With PBEsol (partly with r²SCAN force constants) + T-matrix and Boltzmann transport, we obtain for Pt on Ga's site in ZnInGaO4 [R3m] (ordered model, charge -1, Pt relaxed off the site, no free-carrier scattering, 1e20 defects/cm³) (remark: the same calculation in r2SCAN missed its lab check on dopants that give free carriers; the defect's scattering is probably a little low; the real, disordered material conducts heat much less well) an average inverse phonon lifetime due to defects at 0.5 THz of 0.066 ns⁻¹, an average inverse phonon lifetime due to defects at 1 THz of 1.3 ns⁻¹, an average inverse phonon lifetime due to defects at 1.5 THz of 11 ns⁻¹, an average inverse phonon lifetime due to defects at 2 THz of 77 ns⁻¹, an average inverse phonon lifetime due to defects at 3 THz of 89 ns⁻¹ and an average inverse phonon lifetime due to defects at 4 THz of 83 ns⁻¹.